* OH-terminated amorphous Al₂O₃ (7.2 OH nm⁻²), reaction [C4H9O3P]H* + HfCl4 → [C4H9O3P]HfCl3* + HCl at a full inhibitor layer of butylphosphonic acid (bound by BuPO3H2 + OH* → PC4H10O3* + H2O; 5.4 per nm²), less one molecule per cell,, A = 1.11 nm², P = 10 Pa: transition-state theory on ωB97M-V//r²SCAN+rVV10 (remark: not checked against measurements; a chelated product may be lower; one patch of a glass that a learned potential made; the reference layer relaxed to a lower form; the slab has a lower form; with estimated vibrations) log10 of the net rate per site in s⁻¹, ignoring competing reactions (150 °C) 2.0, log10 of the net rate per site in s⁻¹, ignoring competing reactions (250 °C) 1.5, log10 of the net rate per site in s⁻¹, ignoring competing reactions (350 °C) 1.2